Simulation summary

Crystal  Case  Functional  Remark  Result
amorphous SiO₂ surface at a coverage of 4.1 OH per nm²  C atom (in a molecule with no bond to the surface; bonded to H and 2 C) of intact adsorbed acetylacetone (enol), coverage 0.69 per nm²  r2SCAN ΔSCF on r2SCAN+rVV10 geometries  its lab check passed, but had no case like this; one small patch, and a learned potential made the glass; the surface is metastable, as it has a lower form  core-level C 1s binding energy (from the vacuum level of the adsorbate-free surface, calibrated to one measured line) 290.06 eV
adsorbate-free Ru (0001) facet  C atom (bonded to 3 H and C; C-C 1.51 Å) of intact adsorbed Si(OEt)4, coverage 0.99 per nm²  PBEsol ΔSCF on r2SCAN+rVV10 geometries  its lab check passed, but had no case like this; a charge-transfer final state, so the main line may lie higher  core-level C 1s binding energy (from the Fermi level, calibrated to one measured line) 286.60 eV